Simulation summary

Crystal  Method  Remark  Result
individual Cu atom on the (0001) surface of Os  transition-state theory on PBEsol with r²SCAN+rVV10's prefactor  the same calculation in r2SCAN+rVV10 missed its lab check on barriers  surface-diffusion hop rate per path, lowest-barrier direction, 25 °C 3.6e+09 s⁻¹; surface-diffusion hop rate per path, lowest-barrier direction, 100 °C 1.3e+10 s⁻¹; surface-diffusion hop rate per path, lowest-barrier direction, 250 °C 5.8e+10 s⁻¹
a single Co adatom on Cu(111) with Ge in a quarter of its top layer  transition-state theory on PBEsol with r²SCAN+rVV10's prefactor  not checked against measurements; the added element's arrangement is assumed  surface-diffusion hop rate per path, lowest-barrier direction, 25 °C 1.7e+09 s⁻¹; surface-diffusion hop rate per path, lowest-barrier direction, 100 °C 7e+09 s⁻¹; surface-diffusion hop rate per path, lowest-barrier direction, 250 °C 3.6e+10 s⁻¹; surface-diffusion hop rate per path, lowest-barrier direction, 400 °C 9e+10 s⁻¹
single adsorbed gold atom on (0001)-oriented ruthenium strained 3% in biaxial tension  transition-state theory on r²SCAN+rVV10  not checked against measurements  surface-diffusion hop rate per path, lowest-barrier direction, 25 °C 9.5e+09 s⁻¹; surface-diffusion hop rate per path, lowest-barrier direction, 100 °C 2.5e+10 s⁻¹
individual Al atom on the (100) surface of Ta  transition-state theory on PBEsol with r²SCAN+rVV10's prefactor  the same calculation in r2SCAN+rVV10 missed its lab check on barriers  surface-diffusion hop rate per path, lowest-barrier direction, 25 °C 1.1e-10 s⁻¹; surface-diffusion hop rate per path, lowest-barrier direction, 100 °C 4.3e-06 s⁻¹; surface-diffusion hop rate per path, lowest-barrier direction, 250 °C 0.73 s⁻¹; surface-diffusion hop rate per path, lowest-barrier direction, 400 °C 580 s⁻¹
isolated W adatom on 2 ML of pseudomorphic Ru on Ir(111)  transition-state theory on PBEsol with r²SCAN+rVV10's prefactor  not checked against measurements; the added element's arrangement is assumed  surface-diffusion hop rate per path, lowest-barrier direction, 25 °C 120 s⁻¹; surface-diffusion hop rate per path, lowest-barrier direction, 100 °C 14000 s⁻¹; surface-diffusion hop rate per path, lowest-barrier direction, 250 °C 3.2e+06 s⁻¹; surface-diffusion hop rate per path, lowest-barrier direction, 400 °C 6.5e+07 s⁻¹
individual Zr atom on the (0001) surface of Ti  transition-state theory on r²SCAN+rVV10 with PBEsol's prefactor  this method missed its lab check on barriers  surface-diffusion hop rate per path, lowest-barrier direction, 25 °C 3.3e+09 s⁻¹; surface-diffusion hop rate per path, lowest-barrier direction, 100 °C 9.7e+09 s⁻¹; surface-diffusion hop rate per path, lowest-barrier direction, 250 °C 3.3e+10 s⁻¹
a single W adatom on W(110) with Zr in a quarter of its top layer  transition-state theory on RPBE with r²SCAN+rVV10's prefactor  not checked against measurements; the added element's arrangement is assumed  surface-diffusion hop rate per path, lowest-barrier direction, 25 °C 6.8e-28 s⁻¹; surface-diffusion hop rate per path, lowest-barrier direction, 100 °C 6.6e-20 s⁻¹; surface-diffusion hop rate per path, lowest-barrier direction, 250 °C 8.4e-11 s⁻¹; surface-diffusion hop rate per path, lowest-barrier direction, 400 °C 9.4e-06 s⁻¹
single Co adatom on the Al_0.75Zr_0.25 top layer of Al(111)  transition-state theory on PBEsol with r²SCAN+rVV10's prefactor  not checked against measurements; the adatom is metastable, as it's lower once it enters or rearranges the surface; functionals disagree on its spin; the added element's arrangement is assumed  surface-diffusion hop rate per path, lowest-barrier direction, 25 °C 49000 s⁻¹; surface-diffusion hop rate per path, lowest-barrier direction, 100 °C 2e+06 s⁻¹; surface-diffusion hop rate per path, lowest-barrier direction, 250 °C 1.4e+08 s⁻¹; surface-diffusion hop rate per path, lowest-barrier direction, 400 °C 1.5e+09 s⁻¹
individual Mn atom on the (111) surface of Pd  transition-state theory on r²SCAN+rVV10 with PBEsol's prefactor  this method missed its lab check on barriers; the slab's magnetism may be an artefact; only a scale, as the barrier is under 3 kT  surface-diffusion hop rate per path, lowest-barrier direction, 250 °C 1.8e+11 s⁻¹; surface-diffusion hop rate per path, lowest-barrier direction, 400 °C 3.1e+11 s⁻¹
isolated Ag adatom on fully H-terminated diamond(111), one H per top C atom  transition-state theory on r²SCAN+rVV10  this method missed its lab check on barriers; a barrier under about 0.01 eV isn't resolved; the search for paths was incomplete; a saddle lies slightly off the traced path; the prefactor is assumed, and may be tenfold off; only a scale, as the barrier is under 3 kT  surface-diffusion hop rate per path, lowest-barrier direction, 25 °C 4.9e+12 s⁻¹; surface-diffusion hop rate per path, lowest-barrier direction, 100 °C 6.5e+12 s⁻¹; surface-diffusion hop rate per path, lowest-barrier direction, 250 °C 9.5e+12 s⁻¹; surface-diffusion hop rate per path, lowest-barrier direction, 400 °C 1.3e+13 s⁻¹
individual Cl atom on the (0001) surface of Hf  transition-state theory on r²SCAN+rVV10 with PBEsol's prefactor  this method missed its lab check on barriers; the program warned about an electronic state; the slab's magnetism may be an artefact  surface-diffusion hop rate per path, lowest-barrier direction, 25 °C 2.8e+07 s⁻¹; surface-diffusion hop rate per path, lowest-barrier direction, 100 °C 2.8e+08 s⁻¹; surface-diffusion hop rate per path, lowest-barrier direction, 250 °C 3.9e+09 s⁻¹; surface-diffusion hop rate per path, lowest-barrier direction, 400 °C 1.7e+10 s⁻¹
isolated Cu adatom on monolayer WS2 under 3% biaxial tensile strain  transition-state theory on rev-vdW-DF2 with r²SCAN+rVV10's prefactor  the same calculation in r2SCAN+rVV10 missed its lab check on barriers  surface-diffusion hop rate per path, lowest-barrier direction, 25 °C 4.8e+09 s⁻¹; surface-diffusion hop rate per path, lowest-barrier direction, 100 °C 1.9e+10 s⁻¹; surface-diffusion hop rate per path, lowest-barrier direction, 250 °C 9.4e+10 s⁻¹; surface-diffusion hop rate per path, lowest-barrier direction, 400 °C 2.3e+11 s⁻¹